Calculated properties

We ran HSE06 on C replacing O (C_O) in a-TiO (atomic ratio Ti:O = 33.3:66.7) (site-averaged) (remark: this method missed its lab check; a learned potential made the glass) and found that its vertical level above valence band (charge -2 to -1) is 1.76 eV and its vertical level below conduction band (charge -2 to -1) is 2.48 eV. We ran r2SCAN+rVV10 on amorphous C84H16 at 2.665 g/cm³ (remark: a learned potential made the glass; the glass is under strong stress; this method failed its lab check; its conductivities tend to be low) and found that its Allen-Feldman thermal conductivity (100 K) is 0.429 W/(m K), its Allen-Feldman thermal conductivity (150 K) is 0.803 W/(m K), its Allen-Feldman thermal conductivity (200 K) is 1.18 W/(m K), its Allen-Feldman thermal conductivity (250 K) is 1.52 W/(m K), its Allen-Feldman thermal conductivity (400 K) is 2.28 W/(m K) and its Allen-Feldman thermal conductivity (500 K) is 2.59 W/(m K). When Fe–Co–B amorphous alloy (81 at.% Fe, 8 at.% Co and 11 at.% B) is calculated with r²SCAN (remark: a learned potential made the glass), the harmonic heat capacity (500 K) is 0.468 J/(g K) and the harmonic heat capacity (600 K) is 0.475 J/(g K). When a-LaNbOx (La:Nb = 58:42) is calculated with r2SCAN+rVV10 (remark: a learned potential made the glass; this method failed its lab check; its conductivities tend to be low), the Allen-Feldman thermal conductivity (600 K) is 0.799 W/(m K).